Crystal, Symmetry, Case, Functional, Remark, Interatomic separation r(Er-As) for the 4 As atoms closest to Er [angstrom], Er–As stretching force constant for the 4 nearest As neighbors [eV/Å²]
zinc-blende gallium monoarsenide, #216, "Er on the Ga site, neutral charge state", PBEsol, "from a small supercell, whose images affect the defect strongly", 2.68, 7.4